Simulation summary

At the transition-state theory on HSE06-D3(BJ)//r2SCAN+rVV10 level, the reaction O-H* + SiMe2Cl2 → O-SiMe2Cl* + HCl (SiMe2Cl2 = dichlorodimethylsilane) on methylated amorphous SiO2 (a model of SiOCH), with 2.8 Si-CH3 and 1.4 OH per nm² (1.45 nm² cell, gas at 10 Pa) (remark: r2SCAN+rVV10 missed its lab check on sticking probabilities; one patch of a glass that a learned potential made; the slab may have a lower form) shows a log10 of the net rate per site in s⁻¹ at 150 °C, for this reaction in the absence of competing ones of -7.0, a log10 of the net rate per site in s⁻¹ at 250 °C, for this reaction in the absence of competing ones of -5.8, a log10 of the net rate per site in s⁻¹ at 350 °C, for this reaction in the absence of competing ones of -5.0 and a log10 of the net rate per site in s⁻¹ at 450 °C, for this reaction in the absence of competing ones of -4.3.